## Mg3BiSb (P3m1, no. 156)
r²SCAN+SOC results
valence spin splitting: 38 meV
valence spin splitting coefficient α: 0.83 eV Å
conduction spin splitting: 2 meV

## Fe2TiAl (Fm-3m)
r²SCAN results
volume: 12.4 Å³ per atom

## barium metaniobate (BaNb2O6) (Pmma, no. 51)
r²SCAN+SOC results
valence spin splitting: 0.00 meV
valence spin splitting coefficient α: 0.00 eV Å
conduction spin splitting: 0.00 meV
conduction spin splitting coefficient α: 0.00 eV Å

## CeRuSi2 (P2_1/m, no. 11)
r²SCAN results
largest spin moment within a sphere: 0.81 μB

## BaPu(PO4)2 (C2/m)
r²SCAN results
computed least direct gap: 1.27 eV
computed band gap with spin-orbit coupling: 1.27 eV

## ScSe (P63/mmc)
r²SCAN results
shear modulus: 44.9 GPa
Young's modulus: 114 GPa
Poisson ratio: 0.27
density: 4.97 g/cm³
hydrostatic bulk modulus: 83.2 GPa
universal anisotropy index: 0.05

## Y4Ir2Ga (R-3m, no. 166)
r²SCAN results
volume: 23.2 Å³ per atom

## skutterudite SrRu4Sb12
r²SCAN results
remark: metallic, and in good metals electrons carry most of the heat
bulk over shear modulus: 1.92
longitudinal sound speed: 4.64 km/s
transverse sound speed: 2.57 km/s
mean sound speed: 2.86 km/s
Debye temperature: 295 K
minimum lattice thermal conductivity: 0.65 W/(m K)

## La4S7 (I-42m, no. 121)
r²SCAN results
absorption of a small sphere in water (400 to 700 nm): 3.8 μm²/μm³
absorption of a small sphere in water (700 to 1350 nm): 19 μm²/μm³

## EuTiF6 (Fm-3m, no. 225)
r²SCAN shifted to the HSE06 gap results
direct absorption at 589 nm: 0.00 per μm

## CaMnIn4O8 (R3m, no. 160)
r²SCAN+U results
states at the Fermi level: 0.040 per eV per atom

## Cs2YbFe(CN)6 (Fm-3m, no. 225)
r²SCAN results
volume: 19.8 Å³ per atom

## Ba2SrBN3 (P4/mmm, no. 123)
r²SCAN results
bulk over shear modulus: 4.20
longitudinal sound speed: 4.16 km/s
transverse sound speed: 1.77 km/s
mean sound speed: 2.00 km/s
Debye temperature: 220 K
minimum lattice thermal conductivity: 0.58 W/(m K)

## CsRbAuH3 (P6_3/mmc, no. 194)
r²SCAN results
mean Bader basin volume (Cs): 40.9 Å³
mean Bader basin volume (Rb): 29.8 Å³
mean Bader basin volume (Au): 37.2 Å³
mean Bader basin volume (H): 12.3 Å³

## Y3Sn5Bi2 (Cmmm, no. 65)
r²SCAN+rVV10 results
reflectance (450 nm): 64 %
reflectance (550 nm): 64 %
reflectance (633 nm): 65 %
reflectance (650 nm): 66 %

## Mg2Ru2Sn (P4/mbm, no. 127)
r²SCAN results
colour CIELAB (L*): 75
colour CIELAB (a*): 0.00
colour CIELAB (b*): 1
colour CIELAB (C*): 1

## potassium nitrate phase IV
r²SCAN+SOC results
valence spin splitting: 0.00 meV
valence spin splitting coefficient α: 0.00 eV Å
conduction spin splitting: 0.00 meV
conduction spin splitting coefficient α: 0.00 eV Å

## Ag2ZnSiTe4 (I-42m, no. 121)
r²SCAN+rVV10 results
elastic constant (C11): 61.6 GPa
elastic constant (C12): 42.9 GPa
elastic constant (C13): 43.5 GPa
elastic constant (C33): 69.0 GPa
elastic constant (C44): 20.3 GPa
elastic constant (C66): 23.5 GPa

## ordered CaRh2In0.5Ga1.5 (P-4m2, no. 115)
r²SCAN results
volume: 18.8 Å³ per atom

## Nb4NiP (P4/mcc, no. 124)
r²SCAN results
field gradient Vzz (Nb): 3.79 ×10²¹ V/m²
field gradient's asymmetry (Nb): 0.35
quadrupole coupling size (Nb): 29.4 MHz
highest NQR line (Nb): 4.85 MHz
field gradient Vzz (Ni): 2.57 ×10²¹ V/m²
field gradient's asymmetry (Ni): 0.00

## Ti4C2SbAs (P-6m2, no. 187)
r²SCAN results
electrons per atom (filled shells, Ti 3d): 2.9
band centre from the Fermi level (filled shells, Ti 3d): -2.62 eV
electrons per atom (filled shells, C 2p): 3.4
band centre from the Fermi level (filled shells, C 2p): -3.52 eV
electrons per atom (filled shells, Sb 5s): 1.6
band centre from the Fermi level (filled shells, Sb 5s): -10.25 eV

## IrPd4Al5 (P4/mmm, no. 123)
r²SCAN results
electrons per atom (filled shells, Ir 5d): 8.2
band centre from the Fermi level (filled shells, Ir 5d): -3.79 eV
electrons per atom (filled shells, Pd 4d): 9.4
band centre from the Fermi level (filled shells, Pd 4d): -4.18 eV
electrons per atom (filled shells, Al 3p): 2.2
band centre from the Fermi level (filled shells, Al 3p): -4.59 eV

## Sr2CeThAs4 (P2/m)
r²SCAN+rVV10 results
nearest neighbours (Ce–As): 2.95 Å
nearest neighbours (Th–As): 2.98 Å
nearest neighbours (Sr–As): 3.16 Å

## Ti5Ni4Ir (P4/mmm, no. 123)
r²SCAN results
wavelength (dip in reflectance): 610 nm
reflectance (dip in reflectance): 38 %

## V2MnGa (Immm, no. 71)
r²SCAN results
colour CIELAB (L*): 79
colour CIELAB (a*): -1
colour CIELAB (b*): -2
colour CIELAB (C*): 2

## RhCu3Ga3 (P63/m)
r²SCAN results
electrons per atom (filled shells, Ga 4p): 2.3
band centre from the Fermi level (filled shells, Ga 4p): -4.42 eV

## Pt2CuZn (Fm-3m, no. 225)
r²SCAN results
interband ε2 (0.5 eV): 11
interband ε2 (0.75 eV): 21
interband ε2 (1 eV): 33
interband ε2 (1.25 eV): 33
interband ε2 (1.5 eV): 28
interband ε2 (2 eV): 20

## Cu2InGaS4 (I-4)
HSE06 results
computed band gap: 1.67 eV

## La2WO6 (P2/c, no. 13)
r²SCAN results
gap slope with pressure: -1.4 meV/GPa
computed gap slope with log volume: 0.18 eV
computed least direct gap slope with log volume: -0.02 eV
hydrostatic bulk modulus: 129 GPa

## ZrTi2Cu (P4/mmm, no. 123)
r²SCAN results
colour CIELAB (L*): 81
colour CIELAB (a*): -1
colour CIELAB (b*): 2
colour CIELAB (C*): 2

## Y2Ir4Ga3Ge (P-4m2, no. 115)
r²SCAN results
resistivity times mean free path along worst axis: 27.7 ×10⁻¹⁶ Ω m²

## ZrTa6C3S6 (C2/m)
r²SCAN results
resistivity times mean free path along worst axis: 44.3 ×10⁻¹⁶ Ω m²